DFT results

- Mg4Ag5 (Immm): r²SCAN Fermi-level DOS projected onto Ag 4d orbitals (per eV per Ag atom) 0.027
- Cs<sub>2</sub>CaPd<sub>3</sub>F<sub>12</sub> (R-3m, rhombohedral): r²SCAN Fermi-level density of states 0.055 per eV per atom
- La<sub>2</sub>Sn<sub>3</sub>Bi<sub>3</sub> (Pmmm, orthorhombic): r²SCAN+rVV10 shear modulus G 17.0 GPa, elastic modulus 46.5 GPa, ν 0.37, mass density 8.98 g/cm^3, bulk modulus 58.2 GPa, A^U 1.1
- Rb2HfBr2Cl4 (I4/mmm): r²SCAN+rVV10 VBM-referenced center of mass of the occupied Cl 3p partial DOS -1.76 eV
- C12H7CuN6O2 (P21): r²SCAN+rVV10 E<sub>form</sub> -0.02 eV atom⁻¹
- ScZr<sub>2</sub>Zn (I4/mmm, tetragonal): r²SCAN resistivity–mean free path product along the worst axis 50.0 ×10⁻¹⁶ Ω m²
- CaPdAl (Pnma, orthorhombic): r²SCAN unscreened free-electron (Drude) plasma energy 4.20 eV, minimum principal-axis bare plasma energy ħω_p,min 2.70 eV, energy of the lowest plasmon mode 12.07 eV, plasmonic figure of merit −ε′/ε″ at 633 nm 0.69, absorptance averaged over the solar spectrum in the opaque limit 35 %, visible transmittance T<sub>vis</sub> at a film thickness of 10 nm 34 %
- Na<sub>2</sub>Ag<sub>3</sub>Zn (R-3m, rhombohedral): r²SCAN width of the hyperbolic frequency range 0.00 eV, interband ε<sub>2</sub> averaged over 800–2500 nm 63
- Ti5Ta5Nb2 (P-1): r²SCAN computed band-gap energy 0.00 eV
- Fe<sub>4</sub>NiRh<sub>5</sub> (P4/mmm, tetragonal): r²SCAN Bader partial charge averaged over Fe sites 0.69 e, Bader partial charge averaged over Ni sites 0.19 e, Bader partial charge averaged over Rh sites -0.59 e
- LaY<sub>2</sub>Co<sub>4</sub>Ga<sub>2</sub> (C2/m, monoclinic): r²SCAN minimum Co–Co interatomic distance 2.36 Å, shortest Co–Ga bond length 2.45 Å, shortest La–Co bond length 2.68 Å, shortest Y–Co bond length 2.94 Å
- GdRu<sub>2</sub>SiC (Cmcm, orthorhombic): r²SCAN interband imaginary permittivity ε″ at 0.5 eV 64, interband imaginary permittivity ε″ at 0.75 eV 35, interband imaginary permittivity ε″ at 1 eV 26, interband imaginary permittivity ε″ at 1.25 eV 23, interband imaginary permittivity ε″ at 1.5 eV 20, interband imaginary permittivity ε″ at 2 eV 19